Computed values

According to r²SCAN on an unrelaxed geometry taken from a crystal, gaseous Ti(C5Me5)2(OtBu) (from the crystal with space group P21/c, 4 formula units per primitive cell) has an energy of the S = 3/2 state relative to the S = 1/2 state of 271 kJ/mol.